DFT results

Formula  Theory  Remark  Log10 of the high-pressure rate constant in s⁻¹ (200 °C)  Log10 of the high-pressure rate constant in s⁻¹ (300 °C)  Log10 of the high-pressure rate constant in s⁻¹ (400 °C)
gas-phase reaction GaH2(vinyl) → GaH + C2H4  transition-state theory on PBE0-D3(BJ)  not checked against measurements  -13.8  -9.0  -5.7
gas-phase reaction Al(nPr)3 → AlH(nPr)2 + propene  transition-state theory on ωB97M(2)//PBE0-D3(BJ)  not checked against measurements  -0.2  2.2  3.9
the gas-phase reaction Sc(NMe2)3 → ScH(NMe2)2 + MeN=CH2  transition-state theory on CCSD(T)//PBE0-D3(BJ)  not checked against measurements; the saddle lies below the separated products  -2.6  1.2  3.9
gas-phase reaction Zr(NMe2)3(NEtMe) → ZrH(NMe2)3 + MeN=CHMe  transition-state theory on ωB97M(2)//PBE0-D3(BJ)  not checked against measurements; the saddle lies below the separated products  -5.0  -1.9  0.4
gas-phase reaction V(NEtMe)4 → VH(NEtMe)3 + MeN=CHMe  transition-state theory on ωB97M(2)//PBE0-D3(BJ)  not checked against measurements  -8.7  -4.9  -2.2
gas-phase reaction Si(NMe2)3(OEt) → Si(NMe2)3(OH) + C2H4  transition-state theory on ωB97M-V//PBE0-D3(BJ)  not checked against measurements  -16.3  -11.0  -7.3
the gas-phase reaction La(tBu)3 → LaH(tBu)2 + Me2C=CH2  transition-state theory on r2SCAN-D4//PBE0-D3(BJ)  not checked against measurements; the saddle lies below the separated products  7.3  8.3  9.1
gas-phase reaction InH2(vinyl) → InH3 + C2H2  transition-state theory on ωB97M(2)//PBE0-D3(BJ)  not checked against measurements  -10.6  -6.4  -3.4
gas-phase reaction Y(OiPr)3 → Y(OH)(OiPr)2 + propene  transition-state theory on CCSD(T)//PBE0-D3(BJ)  not checked against measurements  -18.3  -12.8  -8.9
gas-phase reaction Zr(OMe)3(OEt) → Zr(OH)(OMe)3 + C2H4  transition-state theory on PBE0-D3(BJ)  not checked against measurements  -16.4  -11.0  -7.3
gas-phase reaction AlH2(iPr) → AlH + C3H8  transition-state theory on PBE0-D3(BJ)  not checked against measurements  -11.4  -7.2  -4.2
gas-phase reaction InMe2(StBu) → InMe2(SH) + Me2C=CH2  transition-state theory on CCSD(T)//PBE0-D3(BJ)  not checked against measurements  -12.7  -7.9  -4.5